DFT results

Calculations on a slab model of the (001) surface of cerium sesquisulfide (Ce₂S₃) (approximately 8 Å thick) with HSE06 hybrid DFT yield a maximum site-projected spin moment of 0.967 Bohr magnetons.

Calculations on Te at the I position (Te_I) in ordered BiSeCl₀.₅I₀.₅ in #156 (substituted fraction x = 1/4) with LDA (VWN) (remark: doubtful: the moment doesn't fit the electron count, so bands are partly filled on this k-mesh) yield a total spin magnetic moment of the cell of 0.685 Bohr magnetons and a maximum site-projected spin moment of 0.162 Bohr magnetons.

Calculations on HfZrIr₆B in #216 with GGA-PBEsol yield an average volume per atom of 14.3 A^3/atom.

With OFR2, we obtain for a neutral Ti-on-Mg antisite in Mg2TiSn in P4/mmm (32-atom cell) a DOS within ~0.4 eV of EF of 0.682 states/eV per atom.